Simulation summary

A S–Zn defect pair (SO–ZnGa) in monoclinic Ga2O3 (charge: 0 e, spin: 1/2, sites: Ga (CN 4, avg. Ga–O 1.84 Å) and O (CN 3, avg. O–Ga 1.91 Å), point group: ~Cs) was studied in HSE06 (remark: this charge is never the stable one), where its net spin on all the Ga atoms equals 0.00 electrons, its net spin on all the O atoms equals 0.25 electrons, its net spin on all the S atoms equals 0.73 electrons and its net spin on all the Zn atoms equals 0.02 electrons. Mg on Ga's site next to Mn on Ga's site in wurtzite GaN (P63mc) (charge -1, spin 2, about Cs symmetry) was studied in PBEsol on HSE06 geometries, where its net spin on all the Ga atoms equals 0.15 electrons, its net spin on all the Mg atoms equals 0.00 electrons, its net spin on all the Mn atoms equals 3.54 electrons and its net spin on all the N atoms equals 0.30 electrons.